First-principles data

the dissociation of adsorbed HF into adsorbed F and H on Mo(110) with 11.6 preadsorbed C atoms per nm² (supercell area of 1.12 nm²) was studied in harmonic transition-state theory on r2SCAN+rVV10//rev-vdW-DF2 (remark: the same calculation in rev-vdW-DF2 missed its lab check on clean surfaces' barriers; the surface itself rearranges; the layer rearranges into a lower form than its reference; the layer has a lower arrangement that the search missed; counts from the reactant's rearranged layer; the search may have missed a lower arrangement of the layer; may include a further rebuilding of the surface), where its log10 of the backward rate constant in s⁻¹ (300 °C, per site at unit coverages) equals -7.0.

the reaction Ru(dmbd)(CO)3* + O* → Ru(CO)3* + CH3C(CH2)C(CH2)(CH3)O* on Ru(0001) (dmbd: 2,3-dimethylbutadiene) was studied in harmonic transition-state theory on rev-vdW-DF2 (remark: this method missed its lab check on barriers; only an estimate, as no saddle converged), where its log10 of the backward rate constant in s⁻¹ (300 °C, per site at unit coverages) equals 1.4.